DFT results

According to r2SCAN+D4, ordered CuI0.5Cl0.5 (space group P-4m2) has a calculated band gap of 1.19 eV.
According to HSE06, a neutral Cu-on-Ca antisite in Ca2Cu3NiAs4 (space group P-4m2) (30-atom simulation cell) has a near-Fermi-level density of states (DOS, window half-width ≈ 0.4 eV) of 0.305 states/eV per atom.
At the PBEsol+DMFT level, the Fe3Co2(1 1 0) surface (space group P4/mmm) (5.9 Å thick) shows a calculated band gap of 0.00 eV.
According to PBEsol, the NiBiO4(1 1 0) surface (space group I41md) (9.5 Å thick) has a work function of 6.33 eV.
According to r2SCAN+rVV10, Ca5Ag4Zn (space group P4/mmm) has a cell volume per atom of 24.4 Å³/atom.
At the WC level, Mn replacing Bi in Au6GeBi2 (space group P-3) (1 in every 6 substituted) (remark: doubtful: it includes the strain energy of another functional's geometry) shows a ΔE_sub of 0.72 eV.
According to PBEsol, the neutral Al vacancy (14-fold site) in Ru3CoRh2Al6 (space group Cmmm) (36-atom supercell, elemental reference states) has a defect formation enthalpy ΔHf of 4.29 eV.
At the HISS level, Tl substituting for Pb (site 2 of 2) in Cs3RbCd2Pb2 (space group Pm) (1 in 8) shows a total magnetization of the cell of 1 μ_B and a maximum local spin moment of 0.141 μ_B.
According to mBEEF, a neutral Na vacancy in NaAsS2 (space group Cc) (32-atom cell, from the pure elements) (remark: doubtful: it includes the strain energy of another functional's geometry) has a defect formation enthalpy ΔHf of 3.74 eV.
According to r2SCAN, Br replacing Te (next to 1 In and 2 Sb) in a sheet of BiInSb2Te6 (1 in every 12 substituted) has an a of 4.323 Å, a lattice constant b of 7.524 Å, a thickness d from the bottommost to the topmost atom of 7.350 Å, an avg. dopant–NN distance (3 neighbors) of 3.053 Å and a per-atom area change ΔA/A0 of 1.105 %.
According to r2SCAN+rVV10, Ag2CrBr6 (space group R-3) has a net spin moment of 0.23 μB per atom.
According to LAK, LaAuAl3Ga3 (space group P4mm) (remark: doubtful: it includes the strain energy of another functional's geometry) has a formation energy per atom of -0.42 eV per atom.
At the GFN1-xTB (tight binding) level, the neutral S vacancy (site 4 of 5) in Ti2Mo2S5Se3 (space group P3m1) (36-atom simulation cell) (remark: doubtful: it relaxed to a cell whose proportions differ from the given one's by over 8%) shows a near-Fermi-level density of states (DOS, window half-width ≈ 0.4 eV) of 0.603 states/eV per atom.
According to PBEsol, a neutral Zn-on-Cu antisite (13-fold site) in TaCu3Zn2 (space group P4/mmm) (24-atom cell) has a near-Fermi-level density of states (DOS, window half-width ≈ 0.4 eV) of 0.388 states/eV per atom.
At the HSE06 level, S replacing N in GaAlNP (space group Pmc21) (1 in every 8 substituted) shows a calculated widest DOS gap near the Fermi level EF of 1.102 eV and a calculated E_LUMO − E_HOMO of 0.000 eV.
At the PET-OMat-S (machine-learned potential) level, TaW3Mo4 (space group P2/m) shows a formation energy per atom of -0.05 eV per atom.